First-principles data

bare Ge(100), with buckled dimers (p(2×2)), surface Ge atom (bonded to 3 Ge, and to O of the adsorbate; 0.7 Å below the adsorbate-free surface's top heavy atom) beside intact adsorbed AlMe2(OiPr), coverage 0.78 per nm²; PBEsol ΔSCF on r²SCAN+rVV10 geometries (remark: its lab check passed, but had no case like this; a 3p hole stands in for the 3d one); Ge 3d5/2 core ionization energy (relative to the vacuum level of the surface with no adsorbate, calibrated using one experimental peak): 34.15 eV; Ge 3d5/2 binding energy shift relative to the substrate peak: 0.33 eV